gaseous RuMeF⁺, quartet, cation of: fluoro(methyl)ruthenium by ωB97X-D3(BJ) -> net Hirshfeld charge on the Ru atom 1.00 e, methyl ligand Hirshfeld charge q(Me) 0.16 e, net Hirshfeld charge on the F atom -0.16 e, net Hirshfeld spin population at the Ru site 2.71, Hirshfeld-partitioned spin population of the methyl fragment 0.02, net Hirshfeld spin population at the F site 0.27
gaseous RuBr(CO)4⁻, singlet, anion of: bromotetracarbonylruthenium by ωB97X-D3(BJ) -> net Hirshfeld charge on the Ru atom 0.13 e, net Hirshfeld charge on the Br atom -0.41 e, algebraically smallest Hirshfeld charge of an individual carbon monoxide ligand -0.18 e, highest q_Hirshfeld among the carbonyl ligands -0.16 e
gaseous Ru(CO)4(PMe3)⁺, doublet, cation of: tetracarbonyl(trimethylphosphine)ruthenium by ωB97X-D3(BJ) -> net Hirshfeld charge on the Ru atom 0.24 e, algebraically smallest Hirshfeld charge of an individual carbon monoxide ligand 0.05 e, highest q_Hirshfeld among the carbonyl ligands 0.09 e, Hirshfeld charge on the trimethylphosphine ligand 0.47 e, net Hirshfeld spin population at the Ru site 0.61, minimum Hirshfeld spin population on a single CO ligand 0.06
gaseous Ru(CO)3(PMe3), name: tricarbonyl(trimethylphosphine)ruthenium by ωB97X-D3(BJ) -> net Hirshfeld charge on the Ru atom 0.08 e, algebraically smallest Hirshfeld charge of an individual carbon monoxide ligand -0.15 e, highest q_Hirshfeld among the carbonyl ligands -0.05 e, Hirshfeld charge on the trimethylphosphine ligand 0.28 e
gaseous RuF2(CO)2⁺, quartet, cation of: dicarbonyldifluororuthenium by ωB97X-D3(BJ) -> net Hirshfeld charge on the Ru atom 0.84 e, Hirshfeld charge on each F atom -0.20 e, net Hirshfeld charge of each carbonyl (CO) ligand 0.28 e, net Hirshfeld spin population at the Ru site 2.44, spin population (Hirshfeld) of each fluorine atom 0.26, Hirshfeld α − β electron population per carbonyl ligand 0.02
gaseous RuI3, name: ruthenium triiodide by ωB97X-D3(BJ) -> net Hirshfeld charge on the Ru atom 0.28 e, least positive iodine partial atomic charge (Hirshfeld) -0.12 e, most positive iodine Hirshfeld atomic charge -0.04 e, net Hirshfeld spin population at the Ru site 2.29, lowest Hirshfeld atomic spin density among the I atoms 0.23, highest I Hirshfeld spin population 0.24
gaseous Ru(EtCp)(CO)⁻, triplet, anion of: carbonyl(ethylcyclopentadienyl)ruthenium by ωB97X-D3(BJ) -> net Hirshfeld charge on the Ru atom 0.00 e, total Hirshfeld charge of the C2H5C5H4 fragment -0.57 e, Hirshfeld partial charge on the carbonyl (CO) ligand -0.43 e, net Hirshfeld spin population at the Ru site 1.58, Hirshfeld spin population on the ethylcyclopentadienyl ligand 0.22, Hirshfeld spin density on the CO ligand 0.19
gaseous Ru(acac)(CO)2⁻, singlet, anion of: (acetylacetonato)dicarbonylruthenium by ωB97X-D3(BJ) -> net Hirshfeld charge on the Ru atom 0.08 e, Hirshfeld partial charge on the acetylacetonate (acac) group -0.47 e, net Hirshfeld charge of each carbonyl (CO) ligand -0.31 e
gaseous Ru(C4H6), name: (butadiene)ruthenium by ωB97X-D3(BJ) -> net Hirshfeld charge on the Ru atom 0.34 e, Hirshfeld charge on the butadiene ligand -0.34 e
gaseous RuH3, name: ruthenium trihydride by ωB97X-D3(BJ) -> net Hirshfeld charge on the Ru atom 0.30 e, Hirshfeld charge on each H atom -0.10 e, net Hirshfeld spin population at the Ru site 1.01, spin population (Hirshfeld) of each hydrogen atom 0.00
gaseous Ru(dmbd), name: (2,3-dimethylbutadiene)ruthenium by ωB97X-D3(BJ) -> net Hirshfeld charge on the Ru atom 0.29 e, Hirshfeld charge on the 2,3-dimethylbutadiene ligand -0.30 e
gaseous Ru(CO)(NH3), name: ammine(carbonyl)ruthenium by ωB97X-D3(BJ) -> net Hirshfeld charge on the Ru atom 0.06 e, Hirshfeld partial charge on the carbonyl (CO) ligand -0.27 e, Hirshfeld ligand charge q(NH₃) 0.22 e, net Hirshfeld spin population at the Ru site 1.97, Hirshfeld spin density on the CO ligand 0.00, spin population on the ammine ligand from Hirshfeld analysis 0.04
gaseous RuHCl3, name: trichlorohydridoruthenium by ωB97X-D3(BJ) (remark: a ground state's spin is unsure) -> net Hirshfeld charge on the Ru atom 0.43 e, net Hirshfeld charge on the H atom -0.03 e, Hirshfeld charge on each Cl atom -0.14 e
gaseous RuBr(CO)2⁻, singlet, anion of: bromodicarbonylruthenium by ωB97X-D3(BJ) -> net Hirshfeld charge on the Ru atom 0.02 e, net Hirshfeld charge on the Br atom -0.45 e, net Hirshfeld charge of each carbonyl (CO) ligand -0.28 e
gaseous RuF3Cl⁻, quartet, anion of: chlorotrifluororuthenium by ωB97X-D3(BJ) -> net Hirshfeld charge on the Ru atom 0.48 e, least positive fluorine partial atomic charge (Hirshfeld) -0.37 e, most positive fluorine Hirshfeld atomic charge -0.36 e, net Hirshfeld charge on the Cl atom -0.39 e, net Hirshfeld spin population at the Ru site 2.48, lowest Hirshfeld atomic spin density among the F atoms 0.13
gaseous Ru(CO)(PF3), name: carbonyl(trifluorophosphine)ruthenium by ωB97X-D3(BJ) (remark: a ground state's spin is unsure) -> net Hirshfeld charge on the Ru atom 0.19 e, Hirshfeld partial charge on the carbonyl (CO) ligand -0.15 e, Hirshfeld (stockholder) charge on the trifluorophosphane ligand -0.04 e